{"formula": "wurtzite AlN", "sg": "P63mc", "case": "Ti_{Al}-H_{i} complex, charge -1, spin 1/2, about Cs symmetry, nucleus: N with 3 Al at 1.85 to 1.86 Å and 1 Ti at 2.13 Å, 2.13 Å from the atom with the most spin", "xc": "r2SCAN on HSE06 geometries", "remark": "in a test radical the isotropic part was over 25% off the all-electron value", "isotropic hyperfine parameter A_iso of ¹⁴N [MHz]": -0.73, "nitrogen-14 anisotropic hyperfine parameter (A∥ − a)/2 [MHz]": 0.98}
{"formula": "wurtzite GaN", "sg": "P63mc", "case": "interstitial F next to interstitial H, net spin 1 μB at charge +1 and 0 μB at charge 0, in a metastable form at charge 0", "xc": "DFT-HSE06", "remark": "the same atoms are lower as another defect", "E(+/0) - E_VBM [eV]": 0.31, "E_CBM - E(+/0) [eV]": 2.90}
{"formula": "amorphous oxide of In and Zn in the atomic ratio 1:5", "case": "O atom (bonded to 2 In and 2 Zn at 1.91 to 2.28 Å), melt-quench model no. 5, without defects", "xc": "DFT-r2SCAN", "remark": "such values missed their lab check; a learned potential made the glass", "oxygen-17 quadrupolar coupling C_Q [MHz]": -1.63, "asymmetry parameter η of the electric field gradient tensor": 0.73}
{"formula": "InGaZnO4 with an amorphous structure", "case": "O atom (bonded to 1 In, 2 Ga and 1 Zn; 2.75 Å from the defect) at an O vacancy with one H 2.6 Å away (charge -1; as H on metal; the missing O was bonded to 1 In, 1 Ga and 1 Zn; the metals nearest to the vacant site are In at 1.5 Å, Ga at 1.6 Å, Ga at 2.6 Å, Ga at 3.5 Å and Ga at 3.6 Å)", "xc": "DFT-r2SCAN", "remark": "such values missed their lab check; a learned potential made the glass; the structure isn't a minimum in HSE06; metals trap two of the electrons, and in HSE06 such forms are almost never as stable as charge +1", "oxygen-17 quadrupolar coupling C_Q [MHz]": 2.63, "asymmetry parameter η of the electric field gradient tensor": 0.49}
{"formula": "the reactant complex of the gas-phase ligand exchange WBr5 + SiH(CH3)3 → WHBr4 + SiBr(CH3)3", "case": "doublet", "xc": "ωB97M-V//ωB97X-D3(BJ)", "remark": "not checked against measurements; strong spin-orbit coupling is left out", "H(298 K) − ΣH(free reactants, 298 K) [kJ mol⁻¹]": -49.8}
{"formula": "α-quartz SiO2", "sg": "P3221", "case": "Hf_{Si}-Sn_{Si} complex, charge +1, spin 1/2, about C1 symmetry, nucleus: Si with 4 O at 1.59 to 1.63 Å, 3.71 Å from the atom with the most spin, mean of 2 alike", "xc": "DFT-HSE06", "remark": "the isotropic part lacks core polarization", "²⁹Si principal hyperfine coupling constant (smallest in magnitude) [MHz]": 0.80, "median-magnitude eigenvalue of A(²⁹Si) [MHz]": 1.84, "²⁹Si principal hyperfine coupling constant of largest magnitude [MHz]": 2.04}
{"formula": "substitutional carbon on the silicon site in the vicinity of the polar-face 4H-SiC/SiO2 interface", "case": "0.9 Å into the amorphous SiO2 from interface 2, the C face, (000-1), of 4H-SiC against SiO2, at a site bonded to 1 C + 3 O", "xc": "TASK", "remark": "one site in one model; one charge is only metastable; the same calculation in HSE06 missed its lab check", "trap energy ET − EV for the 0/-1 transition, with EV of 4H-SiC [eV]": 4.62, "trap energy ET − EV for the 0/-2 transition, with EV of 4H-SiC [eV]": 4.06, "trap energy ET − EV for the -1/-2 transition, with EV of 4H-SiC [eV]": 3.50}
{"formula": "a Si dangling bond (backed by three Si) near the interface of HfO2 on Si(001)", "case": "0.7 Å into the Si from interface 2, the lower (001) face of Si against HfO2, total charge 0, reaction: Si• + H2S → Si-SH + H", "xc": "HISS + transition-state theory with a kT/h prefactor", "remark": "one path at one site in one model; a route with other bond changes is lower; the released atom ends up bonded, not free; not checked against measurements", "log10 of the ZPE-corrected reverse rate constant in s⁻¹ at 125 °C": 2.5, "log10 of the ZPE-corrected reverse rate constant in s⁻¹ at 400 °C": 7.0}